Crystal; Symmetry; System; Functional; Result
Pd2SrP4; I4/mmm, #139; -; PET-OMAD-S (machine-learned potential); minimum optical phonon frequency ω_min at the Γ point (imaginary modes negative) 93.85 cm-1
Al4InAs2Sb3; Cm, #8; -; HSE06; theoretical E_g (direct) 1.550 eV
NpCl3(0001) surface; P6_3/m, #176; 8.4 Å slab; HSE06; electron affinity χ 2.69 eV
Al3Ga2BN6; R3, #146; Vac_{Al}[0] center, 48 atoms/cell; MVS; "theoretical widest gap in the density of states around E_F 2.558 eV; theoretical energy gap between occupied and unoccupied states 0.889 eV"